Simulation summary

Ti3In5 (space group No. 65); DFT (r2SCAN); total magnetic moment per atom: 0.00 Bohr magnetons per atom
BeSeO4 (space group No. 82); DFT (r2SCAN); total magnetic moment per atom: 0.00 Bohr magnetons per atom
NaSrAu2Sb2 (space group No. 164); r2SCAN+rVV10; total magnetic moment per atom: 0.00 Bohr magnetons per atom
K2P3 (space group Fmmm); r2SCAN+rVV10; total magnetic moment per atom: 0.00 Bohr magnetons per atom
Zn(HCO2)2 (space group No. 44); DFT (r2SCAN); total magnetic moment per atom: 0.00 Bohr magnetons per atom
Hf3Zr3CoTe2 (space group No. 189); r2SCAN+rVV10; total magnetic moment per atom: 0.00 Bohr magnetons per atom
InGaAl2Sb4 (space group R3m); r2SCAN+rVV10; total magnetic moment per atom: 0.00 Bohr magnetons per atom
TaWB2 (space group Amm2); DFT (LDA); total magnetic moment per atom: 0.00 Bohr magnetons per atom
Li3NbO4 (space group No. 186); DFT (r2SCAN); total magnetic moment per atom: 0.00 Bohr magnetons per atom
NaAl(TeO3)F2 (space group No. 14); DFT (r2SCAN); total magnetic moment per atom: 0.00 Bohr magnetons per atom
Cs2KSbF6 (space group R3m); DFT (r2SCAN); total magnetic moment per atom: 0.00 Bohr magnetons per atom
AgHg2AsI2 (space group No. 122); r2SCAN+rVV10; total magnetic moment per atom: 0.00 Bohr magnetons per atom
Ba2NbO2F3 (space group No. 119); r2SCAN+rVV10; total magnetic moment per atom: 0.00 Bohr magnetons per atom
TiTaCu3As4 (space group No. 215); DFT (r2SCAN); total magnetic moment per atom: 0.00 Bohr magnetons per atom
YScGe2 (space group No. 38); DFT (r2SCAN); total magnetic moment per atom: 0.00 Bohr magnetons per atom
jeppeite (K2Ti6O13); hybrid DFT (HSE06); total magnetic moment per atom: 0.00 Bohr magnetons per atom
ordered Mg0.4Zn0.6Se (space group No. 160); DFT-PBE; total magnetic moment per atom: 0.00 Bohr magnetons per atom
CaAlF5 (space group P21/m); DFT (r2SCAN); total magnetic moment per atom: 0.00 Bohr magnetons per atom
LiLaO2 (space group P21/c); DFT (r2SCAN); total magnetic moment per atom: 0.00 Bohr magnetons per atom
KInSnTe4 (space group No. 71); r2SCAN+rVV10; total magnetic moment per atom: 0.00 Bohr magnetons per atom
CsLiBaH4 (space group No. 107); DFT (r2SCAN); total magnetic moment per atom: 0.00 Bohr magnetons per atom
colquiriite LiCaAlF6; DFT (r2SCAN); total magnetic moment per atom: 0.00 Bohr magnetons per atom
Tl2Ag2SiS4 (space group No. 72); DFT (r2SCAN); total magnetic moment per atom: 0.00 Bohr magnetons per atom
Li2MgPb3 (space group No. 65); DFT (r2SCAN); total magnetic moment per atom: 0.00 Bohr magnetons per atom
Ru4AlSi3 (space group No. 146); DFT (r2SCAN); total magnetic moment per atom: 0.00 Bohr magnetons per atom
Y2B3H (space group R-3m); DFT (r2SCAN); total magnetic moment per atom: 0.00 Bohr magnetons per atom
Li2RhP2 (space group Cmce); DFT (r2SCAN); total magnetic moment per atom: 0.00 Bohr magnetons per atom
Tc3Si2 (space group No. 139); DFT (r2SCAN); total magnetic moment per atom: 0.00 Bohr magnetons per atom
LiGe (space group No. 123); DFT (r2SCAN); total magnetic moment per atom: 0.00 Bohr magnetons per atom
ZnN2H4Te (space group No. 4); r2SCAN+rVV10; total magnetic moment per atom: 0.00 Bohr magnetons per atom
LiRh2Sn (space group No. 216); DFT (r2SCAN); total magnetic moment per atom: 0.00 Bohr magnetons per atom
CaGa2P2 (space group No. 194); r2SCAN+rVV10; total magnetic moment per atom: 0.00 Bohr magnetons per atom